Computed values

Q: What does ωB97M-V/SMD//B3LYP-D4 give for the aqueous cleavage of the Si-F bond of Si(SiH3)3-F (a cluster model of silicon after a halogen's etch) by HO2⁻ (keeping its O-O bond) (with 3 extra explicit water molecules and 1 M etchant, via an associative route) (remark: this method missed its lab check; the change with temperature is unreliable)?
A: The Gibbs free energy barrier at 80 °C (largest rise from the reactants or any preceding minimum, including off-path minima) is 43.2 kJ/mol and the base-10 logarithm of the per-bond Eyring rate in s⁻¹ at 80 °C and an etchant concentration of 1 mol L⁻¹ is 6.5.

Task: estimate the HSE06 (partly with r²SCAN force constants) + T-matrix and Boltzmann transport result for the point defect Fe_Al in corundum (aluminum(III) oxide) (defect density 1e20 cm-3, +2 charge state, 3 unpaired spins, 300 K, BTE-RTA, electron-phonon scattering not included) (remark: the same calculation in r2SCAN missed its lab check on dopants that give free carriers; the defect's scattering is probably a little low; leaves out scattering by the defect's spin or reorientation).
Answer: cut-off frequency below which phonon modes account for 50% of the lattice heat conduction 4.3 THz and MFP below which phonons contribute 50% of the lattice thermal conductivity 61 nm

Task: estimate the hybrid DFT (HSE06) result for LaPtSi2 in #63 (DFT-r2SCAN optimised structure, c_0 < a_0 < b_0).
Answer: ρλ along the a axis at constant λ 14.8 ×10⁻¹⁶ Ω m², resistivity–mean free path product for transport along b, constant-λ approximation 29.5 ×10⁻¹⁶ Ω m², (ρ₀λ)_c, constant mean free path 14.0 ×10⁻¹⁶ Ω m² and ρ×λ figure of merit (constant mean free path, from the isotropic average of the conductivity tensor) 17.3 ×10⁻¹⁶ Ω m²

Task: estimate the DFT (PBEsol) result for the fcc Al Σ29(423)/[11-2] symmetric tilt boundary (remark: the same calculation in r2SCAN missed its lab check).
Answer: GB energy 0.575 J m-2

Q: What does optB88-vdW//rev-vdW-DF2 give for the surface reaction Si(CH3)3(OH)_ads → Si(CH3)3_ads + OH_ads over Mo(110) (remark: the same calculation in rev-vdW-DF2 missed its lab check)?
A: The intrinsic activation energy of the surface step, from the adsorbed reactant is 0.62 eV and the transition-state energy relative to the gas-phase reactant is -0.47 eV.

Task: estimate the transition-state theory with Eckart tunneling on ωB97M-V//ωB97X-D3(BJ) result for the gas-phase reaction Hf(N(CH3)2)3Cp + Si(OH)(NH2)3 → Hf(OSi(NH2)3)(N(CH3)2)3 + CpH (second reactant: a molecular model of a silanol on nitride; surface modeled: silicon nitride) (remark: not checked against measurements; another of the model's groups binds in the highest saddle, which may lie too low).
Answer: log10 of the high-pressure-limit rate constant (cm³ molecule⁻¹ s⁻¹) at 100 °C -20.1, log10 of the high-pressure-limit rate constant (cm³ molecule⁻¹ s⁻¹) at 200 °C -19.6, log10 of the high-pressure-limit rate constant (cm³ molecule⁻¹ s⁻¹) at 300 °C -19.2 and log10 of the high-pressure-limit rate constant (cm³ molecule⁻¹ s⁻¹) at 400 °C -18.9

Task: estimate the ωB97M-V/C-PCM//B3LYP-D4 result for aqueous Ge-O scission with Cl⁻ as the etching species (Ge(OH)3-OGe(OH)3 cluster for GeO2) (with 3 extra explicit water molecules and 1 M etchant, via an associative route) (remark: this method missed its lab check).
Answer: G(reactant complex) − G(separated reactants) at 25 °C -1.4 kJ/mol, Gibbs free energy of the first transition state (Ge-Cl bond formation) relative to the separated reactants at 25 °C 14.6 kJ/mol, Gibbs free energy change for forming the intermediate adduct from the separated reactants at 25 °C 9.0 kJ/mol, Gibbs energy at 25 °C of the second transition state, where the germanium–oxygen bond breaks, referenced to infinitely separated reactants 72.2 kJ/mol and ΔG_PC relative to isolated reactants (T = 25 °C) 15.5 kJ/mol

Task: estimate the ωB97M-V//r²SCAN+rVV10 result for the reaction C4H9S* + H2 → BuSH + H* at a full inhibitor layer of butanethiol (bound by BuSH + OH* → C4H9S* + H2O; 3.1 per nm²) on OH-terminated amorphous Ta2O5 (4.7 OH nm⁻²) (1.27 nm² periodic slab model) (remark: r2SCAN+rVV10 missed its lab check on layers' densities and losses; one patch of a glass that a learned potential made; the slab has a lower form).
Answer: transition-state energy relative to the adsorbed state 1.34 eV, apparent activation energy relative to the separated reactants 1.24 eV, reaction energy to the adsorbed products, relative to the separated reactants 0.56 eV, ΔE, separated reactants → separated products 1.46 eV and energy cost of desorbing the volatile by-product 0.90 eV

Task: estimate the DFT (r2SCAN) result for GaN:Y (16.7 cat%), layered hexagonal structure with the layers fixed flat (epitaxially strained to the (0001) plane of the wurtzite phase at -2% biaxial strain, single Ga40Y8N48 SQS) (remark: the same calculation in HSE06 missed its lab check).
Answer: calculated E_gap (counting any defect levels) 1.90 eV

Q: What does ωB97M-V//ωB97X-D3(BJ) give for the reaction Ni(PF3)3(g) + e⁻ → Ni(PF3)2(g) + PF3⁻(g) (remark: not checked against measurements)?
A: The thermodynamic energy threshold E_thr at 0 K is 1.82 eV.

Q: What does HSE06 on r²SCAN geometries give for the carbon recoil atom in carbon (C) in #227 (single 39.1 eV recoil along [-1 -0.52 -0.09] in a 184-atom cell at 0 K, 4-fold C coordination, launched 43° from the vector to a bonded neighbour, initial line of flight passing 0.8 Å from the C atom 2.4 Å ahead) (remark: not checked against measurements)?
A: The maximum potential energy along the trajectory relative to the perfect crystal is 34.48 eV.

Task: estimate the DFT (r2SCAN) result for the point defect O_i in β-trisilicon tetranitride in #176 (charge +1, C1 symmetry, local vibrational mode: the only one, mainly a stretch of N-O).
Answer: harmonic vibrational wavenumber 1305 cm-1, harmonic wavenumber after ¹⁶O → ¹⁸O isotopic substitution of the defect's oxygen 1265 cm-1 and harmonic vibrational frequency with one ¹⁴N atom 1.32 Å from the defect's O replaced by ¹⁵N 1288 cm-1

Task: estimate the r²SCAN+rVV10 result for the polar Pca2₁ phase of Hf0.5Zr0.5O2 with 3.12 cat.% Ca and compensating vacancies on 1.56% of O sites ((001) thin film under -2% biaxial strain, one quasirandom Zr16Hf15CaO63 supercell).
Answer: effective coordination number of O 3.4 and average first-shell bond length of O 2.121 Å

Q: What does HSE06 on r²SCAN geometries give for an H on metal at an O vacancy holding one H (charge +1) in low-density amorphous structure of InGaZnO4 at 5.53 grams per cubic centimetre (remark: such values missed their lab check, which had only other elements; a learned potential made the glass; some sites aren't minima in HSE06; some sites include a lasting rearrangement of the glass)?
A: The size of the quadrupole coupling C_Q of ²H (mean over the 6 sites where it's bonded to 1 In and 1 Ga) is 0.061 MHz.

Task: estimate the RPBE on rescaled rev-vdW-DF2 geometries result for one Sb atom filling a single Si vacancy 2.5 Å beneath the Ni/Si-terminated (111) facet of NiSi (indices refer to a cell with b < a < c) (remark: the same calculation in rev-vdW-DF2 missed its lab check on pure metals).
Answer: E_form(Sb_Si) with respect to SbH3(g) − 3/2 H2(g) and solid Si 0.35 eV and seg. energy (ref. like site at depth 4.9 Å, negative favors this site) -0.08 eV

Task: estimate the r²SCAN-D4//ωB97X-D3(BJ) result for the gas-phase ion-pair formation e⁻ + GaMe3(OMe2) → GaMe2(OMe2)⁺ + CH3⁻ + e⁻ (remark: not checked against measurements).
Answer: thermodynamic energy threshold E_thr at 0 K 8.15 eV

Task: estimate the DFT (r2SCAN) result for an In atom (bonded to 5 O; to 4 O without the defect; 3.19 Å from the defect) at an O vacancy holding two H (charge +2; as one H on metal and a hydroxyl; the missing O was bonded to 3 In; nearest metals In at 1.8 Å, In at 2.3 Å, In at 2.3 Å, In at 3.2 Å and In at 3.6 Å) in amorphous In-Ga-Zn oxide (In:Ga:Zn = 10:1:1) (remark: not checked against measurements; a learned potential made the glass; without the cell's charged background, about 0.2 eV higher per unit of positive charge; with the core hole its sign may differ).
Answer: initial-state ΔBE(In 1s) vs. the In mean in the defect-free film -0.14 eV and defect-induced initial-state shift in the In 1s binding energy of the same atom -0.06 eV

Task: estimate the transition-state theory on optB88-vdW//r²SCAN+rVV10 result for bis(2,4-dimethylpentadienyl)ruthenium adsorbed on a full inhibitor layer of acetylacetone (enol) (bound by Hacac → C5H7O2* + ½ H2; 2.5 per nm²) on bare ruthenium(0001) (1.57 nm² supercell, gas pressure 10 Pa) (remark: not checked against measurements; with estimated vibrations).
Answer: log10(equilibrium coverage) of the molecularly adsorbed species at 250 °C, as a fraction of sites and with reactions neglected -6.2

Q: What does B2GP-PLYP-D3(BJ)//ωB97X-D3(BJ) give for the gas-phase dissociative ionization e⁻ + InEt(hmds) → In(hmds) + C2H5⁺ + 2 e⁻ (hmds: bis(trimethylsilyl)amido) (remark: not checked against measurements)?
A: The thermodynamic energy threshold E_thr at 0 K is 8.51 eV.

Q: What does r²SCAN+rVV10 give for one N2 molecule on free-standing monolayer h-BN with a six-atom hole (one ring) whose 6 rim atoms each carry one H (at the transition state for passing through)?
A: The frozen-sheet ν̃_harm of the highest guest mode is 2442 cm-1, the harmonic wavenumber ν̃ of the 2nd highest guest mode (rigid membrane) is 231 cm-1, the fixed-sheet ν̃_harm of the 3rd highest guest mode is 221 cm-1, the 4th highest harmonic frequency from the guest-only partial Hessian is 135 cm-1 and the 5th highest harmonic frequency from the guest-only partial Hessian is 127 cm-1.

Task: estimate the B2GP-PLYP-D3(BJ)//ωB97X-D3(BJ) result for the gas-phase dissociative electron attachment e⁻ + Ni(MeCp)H → Ni(MeCp) + H⁻ (remark: not checked against measurements).
Answer: thermodynamic energy threshold E_thr at 0 K 1.75 eV

Task: estimate the rev-vdW-DF2 result for the reaction acac* → CH3C(CH)O* + CH3CO* on Al-terminated RuAl(100) (acac: acetylacetonate).
Answer: r‡(C–C), breaking bond 2.15 Å, absolute value of the transition-state imaginary frequency, frozen slab 200 cm-1, net adsorbate charge at the transition state from Bader analysis -2.47 e and ΔE_ZPE‡ for the forward reaction -0.04 eV

Task: estimate the B2GP-PLYP-D3(BJ)//ωB97X-D3(BJ) result for the RuCl(NH2) + Cl⁺ + 2e⁻ channel in the electron ionization of gas-phase RuCl2(NH2) (remark: not checked against measurements).
Answer: thermodynamic energy threshold E_thr at 0 K 16.06 eV

Task: estimate the r²SCAN+rVV10 result for the reaction O-H* + Hf(MeCp)2Me(OMe) → O-Hf(MeCp)2(OMe)* + CH4 (Hf(MeCp)2Me(OMe) = methoxo(methyl)bis(methylcyclopentadienyl)hafnium) at a full inhibitor layer of trimethoxy(propyl)silane (bound by Si(nPr)(OMe)3 + H* → SiC5H13O2* + CH4O; 2.5 per nm²), less one molecule per cell, on OH-terminated amorphous HfO2 (6.7 OH nm⁻²) (1.19 nm² periodic slab model) (remark: a spectator ligand has slipped on or left its metal; one patch of a glass that a learned potential made).
Answer: reacting H···C separation at the transition state 1.61 Å, reacting Hf···O separation at the transition state 2.08 Å, reacting O···H separation at the transition state 1.04 Å and reacting Hf···C separation at the transition state 2.59 Å

Q: What does r²SCAN+rVV10//rev-vdW-DF2 give for *AlH2Cl → *AlHCl + *H on the Al/Ir-terminated IrAl(110) facet (remark: the same calculation in rev-vdW-DF2 missed its lab check)?
A: The transition-state energy relative to the gas-phase reactant is -4.08 eV.

Q: What does PBEsol on r²SCAN+rVV10 geometries give for an isolated slab of 6 cation layers cleaved from bulk brookite TiO2 parallel to (100) (orientation given for a 9.2 × 5.4 × 5.1 Å bulk cell, each surface carrying 4 adsorbed H2O per 28 Å²) (remark: not checked against measurements; these methods wrongly put other TiO2 phases below rutile)?
A: The energy with respect to bulk rutile (P42/mnm) and gas-phase H2O at 0 K is -365.6 meV per cation and the bulk transformation energy from rutile (P42/mnm) to the polymorph from which the slab was cut is -41.9 meV per cation.

Task: estimate the r²SCAN on r²SCAN+rVV10 geometries result for one He atom in hydrogenated amorphous silicon carbonitride (SiCN:H) with 21% H (modelled as Si46N32C26H28) (at one cell's lowest site, centred 2.19 Å from the nearest atom of the undisturbed glass, closest contact He to H 2.20 Å) (remark: not checked against measurements; the glass is a bond-switching model).
Answer: insertion energy (from the gas phase, negative when bound) 0.04 eV

Q: What does PBEsol ΔSCF on r²SCAN+rVV10 geometries give for a surface Si atom (bonded to 3 O, and to C of the adsorbate; 1.0 Å below the adsorbate-free surface's top heavy atom) beside reacted CF2 (turned into CHF2O (with OH from the slab, on Si)) on α-quartz SiO2(0001) with 9.7 geminal silanols per nm² (coverage 0.70 per nm²) (remark: its lab check passed, but had no case like this; other products may be lower)?
A: The Si 2p3/2 BE (vs. E_vac of the adsorbate-free surface, one-point calibration to experiment) is 108.06 eV and the Si 2p3/2 binding energy shift relative to the substrate peak is -0.37 eV.

Q: What does rev-vdW-DF2 give for hexafluoroacetylacetone (enol) adsorbed on bare C54-TiSi2(001) (coverage 0.64 per nm², intact) (remark: not checked against measurements; the thin slab distorts; the surface is metastable, as it has a lower form)?
A: The E_ads (negative for stable adsorption) is -3.06 eV.

Task: estimate the detailed balance with unit sticking on optB88-vdW//rev-vdW-DF2 result for CH2CHCHCH2 adsorbed on N/Ti-terminated TiN(100) (remark: the same calculation in rev-vdW-DF2 missed its lab check on binding energies).
Answer: log10(k_d/s⁻¹) for desorption at 200 °C 4.9, log10(k_d/s⁻¹) for desorption at 300 °C 7.1 and log10(k_d/s⁻¹) for desorption at 400 °C 8.7

Q: What does rev-vdW-DF2 give for OSiO adsorbed on Al/Co-terminated CoAl(110)?
A: The sum of net atomic Bader charges over the adsorbate is -1.21 e, the ΔΦ_ads at an area of 0.91 nm² per adsorbate is 0.48 eV and the wavenumber of the stiffest harmonic adsorbate mode is 997 cm-1.

Task: estimate the rev-vdW-DF2 result for CHCHCHCH(ads) on Al-terminated CuAl2(001), θ phase.
Answer: shortest adsorbate-to-substrate C–Al bond distance 1.96 Å, largest C-H bond length inside the adsorbate 1.11 Å and maximum C-C bond length within the adsorbate 1.53 Å